First-principles data

## zinc-blende GaP [F-43m], Sb on Ga's site, charge +2
DFT (PBEsol) results
shortest Sb–P distance around Sb (×4): 2.51 Å
stretching force constant between antimony and each of its 4 nearest phosphorus atoms: 7.0 eV/Å²

## zinc-blende AlP [F-43m], Sb on Al's site, neutral
DFT (r2SCAN) results
shortest Sb–P distance around Sb (×4): 2.66 Å
stretching force constant between antimony and each of its 4 nearest phosphorus atoms: 4.5 eV/Å²

## zinc-blende boron phosphide [F-43m], Sb substitutional on B (Sb<sub>B</sub>), charge state +2
DFT (r2SCAN) results
shortest Sb–P distance around Sb (×4): 2.34 Å
stretching force constant between antimony and each of its 4 nearest phosphorus atoms: 15.3 eV/Å²